Calculated properties

r2SCAN+rVV10 gives a free-standing (011) film of 8 cation layers cut from polar orthorhombic (Pca21) HfO2 (polar axis c, with 4 H2O taken up on each face per 37 Å² cell) (remark: this method missed its lab check; includes the effect of the field from its faces' net charge; rough, as the bare film leaves this phase) an energy change from the bare film (per H2O taken up, negative if favorable) of -1.212 eV.
one-shot HSE06 on r2SCAN+rVV10 orbitals and geometries gives a free-standing (001) film of 6 cation layers cut from polar orthorhombic (Pca21) ZrO2 (polar axis c, with 1 × (F⁻ added on the positive face and H⁺ added on the negative face) per 27 Å² cell) (remark: not checked against measurements; rough, as the bare film leaves this phase) an energy change from the bare film (per pair of charges put on the faces, taking up HF, negative if favorable) of -1.264 eV.
r2SCAN+rVV10 gives a vacuum-separated Hf₀.₅Zr₀.₅O₂ (001) slab containing 6 cation planes and constructed from the non-centrosymmetric orthorhombic structure (space group Pca2_1) (polar axis c, Hf and Zr in alternate planes, with 1 × (Cl⁻ added on the positive face and H⁺ added on the negative face) per 26 Å² cell) (remark: not checked against measurements; rough, as the bare film leaves this phase) an energy change from the bare film (per pair of charges put on the faces, taking up HCl, negative if favorable) of -1.834 eV.